Simulation summary

VTcF6 in Fm-3m by r2SCAN+U => ρ_calc 3.49 g/cc, ΔE vs. competing phases 15 meV/atom
Au1 Ho1 in Cmcm by DFT-r2SCAN => ρ_calc 12.98 g/cc, ΔE vs. competing phases -93 meV/atom, DOS(EF) 0.64 per eV per atom
F2 Fe2 O8 Pb1 V2 in C2/m by r2SCAN+U => ρ_calc 4.87 g/cc, ΔE vs. competing phases 19 meV/atom
Ag3AsSe3 in R3c by r2SCAN+rVV10 => ρ_calc 6.57 g/cc, ΔE vs. competing phases 21 meV/atom, cohesive energy Ec 3.07 eV/atom
Al2 Ni4 Sc1 Si2 Zr2 in Immm by DFT-PBE => ρ_calc 5.75 g/cc, cohesive energy Ec 5.41 eV/atom, DOS(EF) 0.57 per eV per atom
Cl6 Cs3 Gd1 in P21/c by DFT-PBE => ρ_calc 3.16 g/cc, ΔE vs. competing phases 6 meV/atom, cohesive energy Ec 3.65 eV/atom; vs measured: Cl6 Cs3 Gd1 (phase not stated): density = 3.56 g/cm³
CaC2-II in C2/c by DFT-r2SCAN => ρ_calc 2.21 g/cc, ΔE vs. competing phases -28 meV/atom, cohesive energy Ec 5.91 eV/atom; vs measured: density = 2.17 g/cm³ (II, X-ray density)
LiMgPO4 in R3 by DFT-r2SCAN => ρ_calc 2.55 g/cc, ΔE vs. competing phases 36 meV/atom, cohesive energy Ec 5.31 eV/atom
F1 O2 Pa1 in P3m1 by r2SCAN+rVV10 => ρ_calc 8.26 g/cc, cohesive energy Ec 7.25 eV/atom
cubic antiperovskite Mn3CuN by DFT-r2SCAN => ρ_calc 6.60 g/cc, cohesive energy Ec 4.00 eV/atom, DOS(EF) 0.29 per eV per atom
ordered Rb0.5Li0.5YSe2 in R-3m by r2SCAN+rVV10 => ρ_calc 4.61 g/cc, ΔE vs. competing phases 6 meV/atom, cohesive energy Ec 4.74 eV/atom
Na4PtCrSe4 in P21 by DFT-PBE => ρ_calc 4.62 g/cc, ΔE vs. competing phases 84 meV/atom, cohesive energy Ec 3.22 eV/atom
MnB2O4 in P21 by r2SCAN+U => ρ_calc 3.96 g/cc, ΔE vs. competing phases 33 meV/atom
Al1 Cr1 O7 V1 in P21 by DFT-r2SCAN => ρ_calc 2.80 g/cc, ΔE vs. competing phases 25 meV/atom, cohesive energy Ec 5.52 eV/atom
Ca1 Ga1 N1 in P4/nmm by DFT-r2SCAN => ρ_calc 4.32 g/cc, ΔE vs. competing phases -15 meV/atom, DOS(EF) 0.14 per eV per atom; vs measured: Ca1 Ga1 N1 (phase not stated): density = 4.268 g/cm³ (tetragonal, X-ray density)
H1 Li1 O4 S1 in P1 by r2SCAN+rVV10 => ρ_calc 2.47 g/cc, ΔE vs. competing phases 36 meV/atom, cohesive energy Ec 4.26 eV/atom; vs measured: H1 Li1 O4 S1 (P21/c): density = 2.123 g/cm³ (286 K)
La3 Mn2 O12 Ta2 in P1 by DFT-PBE => ρ_calc 6.97 g/cc, ΔE vs. competing phases 75 meV/atom, cohesive energy Ec 6.71 eV/atom, DOS(EF) 0.21 per eV per atom
AcBi2O4I in Pmmn by r2SCAN+rVV10 => ρ_calc 8.52 g/cc, cohesive energy Ec 4.71 eV/atom
Al1 Br1 O1 in Pmmn by r2SCAN+rVV10 => ρ_calc 4.15 g/cc, ΔE vs. competing phases 50 meV/atom, cohesive energy Ec 5.07 eV/atom
TiMnIr2 in Fm-3m by DFT-PBE => ρ_calc 13.82 g/cc, ΔE vs. competing phases 46 meV/atom, cohesive energy Ec 6.51 eV/atom, DOS(EF) 0.14 per eV per atom
FeF2 in C2/m by PBE+U => ρ_calc 4.04 g/cc; vs measured: FeF2 (rutile, P42/mnm): density = 4.28 g/cm³
K3YbV2O8 in P-3m1 by DFT-r2SCAN => ρ_calc 3.85 g/cc, ΔE vs. competing phases -37 meV/atom, cohesive energy Ec 5.34 eV/atom
Hg1 Ni1 in Pm-3m by DFT-r2SCAN => ρ_calc 14.31 g/cc, ΔE vs. competing phases 234 meV/atom, cohesive energy Ec 2.33 eV/atom, DOS(EF) 0.58 per eV per atom; vs measured: Hg1 Ni1 (AuCu (L1_0) type, P4/mmm): density = 15.4 g/cm³ (X-ray density, X-ray diffraction)
K2 Ni1 O3 in Pnma by r2SCAN+U => ρ_calc 3.64 g/cc, ΔE vs. competing phases 19 meV/atom
Ca2 Pb1 in Pnma by DFT-r2SCAN => ρ_calc 4.88 g/cc, ΔE vs. competing phases -98 meV/atom, cohesive energy Ec 3.05 eV/atom
post-perovskite MgGeO3 in Cmcm by DFT-r2SCAN => ρ_calc 5.29 g/cc, ΔE vs. competing phases 140 meV/atom, cohesive energy Ec 5.03 eV/atom; vs measured: MgGeO3 (ilmenite, R-3): density = 4.97 g/cm³
Fe2 O3 in R3m by r2SCAN+U => ρ_calc 4.90 g/cc; vs measured: Fe2 O3 (trigonal, R-3c): density = 5240 kg/m³, or 5.24 g/cm³ (293 K)
Li1 Sc1 Sr1 Te3 in Cmcm by r2SCAN+rVV10 => ρ_calc 5.10 g/cc, cohesive energy Ec 4.11 eV/atom
Rb1 S4 Y1 in P4/nbm by r2SCAN+rVV10 => ρ_calc 3.50 g/cc, ΔE vs. competing phases -4 meV/atom, cohesive energy Ec 4.37 eV/atom
Pt4 Rb1 Tl1 in Cmmm by DFT (LDA) => ρ_calc 13.16 g/cc, DOS(EF) 0.67 per eV per atom
Cs1 P1 Pt2 in P4/nmm by DFT-r2SCAN => ρ_calc 8.84 g/cc, ΔE vs. competing phases -83 meV/atom, cohesive energy Ec 4.37 eV/atom, DOS(EF) 0.31 per eV per atom
kappa-phase Hf9Mo4Si by DFT-r2SCAN => ρ_calc 12.00 g/cc, ΔE vs. competing phases 9 meV/atom, cohesive energy Ec 6.26 eV/atom, DOS(EF) 0.60 per eV per atom